{"formula": "WMoTe4", "sg": "Amm2", "xc": "TM", "remark": "doubtful: it includes the strain energy of another functional's geometry", "ΔEf [eV per atom]": -0.2}
{"formula": "Y₄Co₂Sn₅", "sg": "No. 12", "case": "+1% biaxial strain in the (010) plane, other dimensions held", "xc": "DFT-r2SCAN", "near-Fermi-level density of states (DOS, window half-width ≈ 0.4 eV) [states/eV per atom]": 0.615, "strain energy Es [meV atom⁻¹]": 2.722, "mean in-plane stress σ∥ (positive = tensile) [GPa]": 1.811}
{"formula": "AsO₂", "sg": "No. 53", "xc": "r2SCAN+D3(BJ)", "a [angstrom]": 5.917, "b [angstrom]": 4.897, "unit cell dimension c [angstrom]": 5.364, "theoretical density [g/cm^3]": 4.570, "average nearest-neighbor distance [angstrom]": 1.791, "minimum first-shell distance around As [angstrom]": 1.784}
{"formula": "Zn₂SiTe₄", "sg": "No. 121", "xc": "BLYP", "remark": "doubtful: it includes the strain energy of another functional's geometry", "ΔEf [eV per atom]": -0.3}
{"formula": "Ti₃Si₄C₇", "sg": "No. 160", "case": "at 1.5 GPa", "xc": "DFT-PBEsol", "median energy of optical excitations [eV]": 3.671}
{"formula": "MoMnCu₆", "sg": "No. 187", "xc": "N12", "remark": "not the ground state", "near-Fermi-level density of states (DOS, window half-width ≈ 0.2 eV) [states/eV per atom]": 0.736, "spin polarisation near the Fermi level [%]": -18.12, "maximum atom-resolved spin moment [Bohr magnetons]": 3.574}
{"formula": "Fe₂Pd", "sg": "No. 164", "xc": "HSE12", "calculated E_gap [eV]": 0.0}
{"formula": "C₄H₈N₃O₄P", "sg": "No. 1", "case": "at 4.5 GPa", "xc": "MN12-SX", "calculated E_gap [eV]": 4.5}
{"formula": "perovskite YScO₃", "xc": "DFT-r2SCAN", "a [angstrom]": 5.724, "b [angstrom]": 7.925, "unit cell dimension c [angstrom]": 5.429, "theoretical density [g/cm^3]": 4.904, "average nearest-neighbor distance [angstrom]": 2.121, "minimum first-shell distance around Sc [angstrom]": 2.084, "experiment": "density 4.931 g/cm³ (perovskite, from unit-cell volume)"}
{"formula": "In₇Bi₃As₂Sb₂", "sg": "No. 160", "xc": "DFT-HSE06", "calculated E_gap [eV]": 0.0}
{"formula": "C₁₃H₁₀N₄Te₅", "sg": "No. 5", "case": "-0.75% biaxial strain in the (010) plane", "xc": "RS-DDH", "calculated E_gap [eV]": 2.5}
{"formula": "Bi₂PS₂", "sg": "No. 12", "xc": "mTASK", "remark": "doubtful", "me* [m_e]": 0.27}
{"formula": "TiGa₇", "sg": "No. 225", "xc": "SevenNet-l3i5 (machine-learned potential)", "isotropic shear modulus μ (Hill approximation) [GPa]": 6.37, "E_VRH [GPa]": 18.57, "single-crystal elastic constant C11 [GPa]": 88.21, "single-crystal elastic constant C12 [GPa]": 66.78, "single-crystal elastic constant C44 [GPa]": 4.43, "ν (Hill average)": 0.458}
{"formula": "Ca₃TeO₆", "sg": "No. 148", "xc": "DFT-PBEsol", "remark": "without LO-TO splitting", "highest phonon wavenumber at q = 0 (without LO–TO splitting) [cm⁻¹]": 717}
{"formula": "WRhCoCu", "sg": "No. 216", "xc": "DFT-HSE06", "ΔEf [eV per atom]": 0.0}
{"formula": "K₂CdTiO₄", "sg": "No. 82", "xc": "mBEEF", "calculated E_gap [eV]": 3.8}